With r2SCAN meta-GGA, we obtain for Al1 Ga9 Mg2 in #123 a modulus of rigidity (G) of 13.1 GPa, a Young's modulus of elasticity of 36.5 GPa, a Poisson's ratio (μ) of 0.40, a calculated density of 5.52 g/cc, a hydrostatic bulk modulus of 60.0 GPa and an AU of 0.08. With r2SCAN meta-GGA, we obtain for Ag1 Cu6 Pt1 in #123 a modulus of rigidity (G) of 60.4 GPa, a Young's modulus of elasticity of 161 GPa, a Poisson's ratio (μ) of 0.34, a calculated density of 11.2 g/cc, a hydrostatic bulk modulus of 164 GPa and an AU of 1.2. Calculations on As1 Ge3 S2 Y6 in #12 with r2SCAN meta-GGA yield a modulus of rigidity (G) of 37.4 GPa, a Young's modulus of elasticity of 96.4 GPa, a Poisson's ratio (μ) of 0.29, a calculated density of 5.13 g/cc, a hydrostatic bulk modulus of 75.5 GPa and an AU of 2.1. With r2SCAN meta-GGA, we obtain for Ba3 O11 Te4 in #2 a modulus of rigidity (G) of 17.7 GPa, a Young's modulus of elasticity of 45.1 GPa, a Poisson's ratio (μ) of 0.27, a calculated density of 5.42 g/cc, a hydrostatic bulk modulus of 32.3 GPa and an AU of 0.79. Calculations on ScSn in I41/amd with r2SCAN meta-GGA yield a modulus of rigidity (G) of 52.1 GPa, a Young's modulus of elasticity of 128 GPa, a Poisson's ratio (μ) of 0.23, a calculated density of 6.00 g/cc, a hydrostatic bulk modulus of 76.8 GPa and an AU of 0.79. With r2SCAN meta-GGA, we obtain for As1 Au1 Sn2 in #166 a modulus of rigidity (G) of 32.6 GPa, a Young's modulus of elasticity of 85.2 GPa, a Poisson's ratio (μ) of 0.31, a calculated density of 9.04 g/cc, a hydrostatic bulk modulus of 71.8 GPa and an AU of 1.6. Calculations on O3 Rh1 Y1 in #62 with r2SCAN meta-GGA yield a modulus of rigidity (G) of 77.6 GPa, a Young's modulus of elasticity of 207 GPa, a Poisson's ratio (μ) of 0.33, a calculated density of 6.99 g/cc, a hydrostatic bulk modulus of 201 GPa and an AU of 0.89. With r2SCAN+rVV10, we obtain for C2H12FeN10O6 in P-1 a modulus of rigidity (G) of 12.3 GPa, a Young's modulus of elasticity of 32.1 GPa, a Poisson's ratio (μ) of 0.31, a calculated density of 1.96 g/cc, a hydrostatic bulk modulus of 17.4 GPa and an AU of 7.8. With r2SCAN+rVV10, we obtain for C₅H₈N₆O in #2 a modulus of rigidity (G) of 10.5 GPa, a Young's modulus of elasticity of 26.5 GPa, a Poisson's ratio (μ) of 0.26, a calculated density of 1.64 g/cc, a hydrostatic bulk modulus of 14.2 GPa and an AU of 9.0. Calculations on Bi2 Na1 O11 Sb3 in #201 with r2SCAN meta-GGA yield a modulus of rigidity (G) of 59.9 GPa, a Young's modulus of elasticity of 155 GPa, a Poisson's ratio (μ) of 0.29, a calculated density of 7.55 g/cc, a hydrostatic bulk modulus of 125 GPa and an AU of 0.67. With r2SCAN meta-GGA, we obtain for Sc4Mg3Co in P4/mmm a modulus of rigidity (G) of 34.5 GPa, a Young's modulus of elasticity of 86.2 GPa, a Poisson's ratio (μ) of 0.25, a calculated density of 3.01 g/cc, a hydrostatic bulk modulus of 56.5 GPa and an AU of 1.7. Calculations on Ir1 Pd2 Ta1 in #38 with r2SCAN meta-GGA yield a modulus of rigidity (G) of 107 GPa, a Young's modulus of elasticity of 283 GPa, a Poisson's ratio (μ) of 0.32, a calculated density of 16.2 g/cc, a hydrostatic bulk modulus of 265 GPa and an AU of 0.30. Calculations on As3 Mg4 Na1 O12 in #122 with r2SCAN meta-GGA yield a modulus of rigidity (G) of 65.3 GPa, a Young's modulus of elasticity of 166 GPa, a Poisson's ratio (μ) of 0.27, a calculated density of 4.01 g/cc, a hydrostatic bulk modulus of 120 GPa and an AU of 0.20. With r2SCAN meta-GGA, we obtain for In1 La1 Mn1 S3 in #62 a modulus of rigidity (G) of 21.0 GPa, a Young's modulus of elasticity of 53.9 GPa, a Poisson's ratio (μ) of 0.28, a calculated density of 4.55 g/cc, a hydrostatic bulk modulus of 41.1 GPa and an AU of 0.26. Calculations on SrLa2TiN4 in Cmcm with r2SCAN meta-GGA yield a modulus of rigidity (G) of 41.2 GPa, a Young's modulus of elasticity of 109 GPa, a Poisson's ratio (μ) of 0.32, a calculated density of 5.50 g/cc, a hydrostatic bulk modulus of 100 GPa and an AU of 1.2. With r2SCAN+U, we obtain for SrCaCrNbO6 in Pc a modulus of rigidity (G) of 99.4 GPa, a Young's modulus of elasticity of 252 GPa, a Poisson's ratio (μ) of 0.27, a calculated density of 5.15 g/cc, a hydrostatic bulk modulus of 179 GPa and an AU of 0.03. Calculations on Ba1 Ru1 Zn3 in #221 with r2SCAN meta-GGA yield a modulus of rigidity (G) of 27.3 GPa, a Young's modulus of elasticity of 72.3 GPa, a Poisson's ratio (μ) of 0.32, a calculated density of 6.27 g/cc, a hydrostatic bulk modulus of 68.6 GPa and an AU of 4.3. With r2SCAN meta-GGA, we obtain for Ag2 Au1 In1 in #139 a modulus of rigidity (G) of 22.5 GPa, a Young's modulus of elasticity of 63.0 GPa, a Poisson's ratio (μ) of 0.40, a calculated density of 11.9 g/cc, a hydrostatic bulk modulus of 101 GPa and an AU of 3.3. Calculations on Ca4 Cu2 Mg3 in #12 with r2SCAN meta-GGA yield a modulus of rigidity (G) of 14.9 GPa, a Young's modulus of elasticity of 38.1 GPa, a Poisson's ratio (μ) of 0.28, a calculated density of 2.37 g/cc, a hydrostatic bulk modulus of 28.6 GPa and an AU of 1.2. Calculations on AgMnSeF2 in P4/mmm with r2SCAN meta-GGA yield a modulus of rigidity (G) of 34.0 GPa, a Young's modulus of elasticity of 88.2 GPa, a Poisson's ratio (μ) of 0.30, a calculated density of 5.65 g/cc, a hydrostatic bulk modulus of 59.9 GPa and an AU of 2.3. With r2SCAN meta-GGA, we obtain for Gd2 Ni12 P7 in #174 a modulus of rigidity (G) of 78.5 GPa, a Young's modulus of elasticity of 206 GPa, a Poisson's ratio (μ) of 0.31, a calculated density of 7.95 g/cc, a hydrostatic bulk modulus of 182 GPa and an AU of 0.03. With r2SCAN meta-GGA, we obtain for Ba2 Mg3 Pt2 in #12 a modulus of rigidity (G) of 21.1 GPa, a Young's modulus of elasticity of 54.4 GPa, a Poisson's ratio (μ) of 0.29, a calculated density of 6.58 g/cc, a hydrostatic bulk modulus of 41.9 GPa and an AU of 0.33. With r2SCAN meta-GGA, we obtain for Co1 Nb1 Rh1 in #63 a modulus of rigidity (G) of 81.6 GPa, a Young's modulus of elasticity of 217 GPa, a Poisson's ratio (μ) of 0.33, a calculated density of 10.1 g/cc, a hydrostatic bulk modulus of 209 GPa and an AU of 0.55. Calculations on Sc5 Zr4 in #139 with r2SCAN meta-GGA yield a modulus of rigidity (G) of 28.9 GPa, a Young's modulus of elasticity of 75.3 GPa, a Poisson's ratio (μ) of 0.30, a calculated density of 4.54 g/cc, a hydrostatic bulk modulus of 64.0 GPa and an AU of 1.1.